| Formula | Symmetry | System | Method | Result |
|---|---|---|---|---|
| Pd3Ni3GeSi5 | P4mm | neutral Pd vacancy (next to 1 Ge and 5 Si), 48-atom cell, from the pure elements | DFT (r2SCAN) | E_f 1.74 eV |
| GaAl2B2As5 | R3m | - | DFT (PBEsol) | softest optical mode frequency at q = 0 (negative if unstable) 49.80 cm⁻¹ |
| Ti2Mo2CN3 | P3m1 | - | HISS | largest local spin magnetic moment μ_spin 0.489 μ_B |
| AcZnPO | R-3m | neutral O interstitial, 32-atom cell | HISS+SOC | calculated maximum bandgap in the neighbourhood of the Fermi energy 1.992 eV; calculated electronic gap between occupied and empty levels 1.992 eV |